Calculated properties

A Ta atom (in CH3Cl3Ta; bonded to C and 3 Cl, and to 2 O of the surface) of the adsorbed product of the step O-TaCl4* + AlMe3 → O-TaMeCl3* + AlMe2Cl (earlier: TaCl5 binds at O-H and loses Cl as HCl) on (101) face of alpha-cristobalite SiO2 carrying 4.9 hydroxyls per square nanometre as single silanols (coverage = 0.61/nm2) was studied in HSE06 ΔSCF on r²SCAN+rVV10 geometries (remark: its lab check passed, but had no case like this; its calibration, in a metal, may not carry over; the product may have lower forms; less sure for a transition metal in a compound), where its Ta 4f7/2 core-level binding energy (CLBE, from the surface's pre-adsorption vacuum level, aligned to one measured peak) equals 32.85 eV.

A surface Ta atom (bonded to 6 N; 4.1 Å below the surface's top heavy atom; one of 12 alike) of θ-TaN(0001), with a full layer of NH in the places of the next N was studied in r²SCAN ΔSCF on r²SCAN+rVV10 geometries (remark: its lab check passed, but had no case like this; an idealized termination; the slab is probably too thin, so it may be 0.4 eV off; its calibration, in a metal, may not carry over), where its Ta 4f7/2 binding energy (referenced to the Fermi level, calibrated to one measured line) equals 22.97 eV.